AlFeN2 (space group Pna2_1) | DFT-r2SCAN | modulus of elasticity in shear 89 GPa | E 231 GPa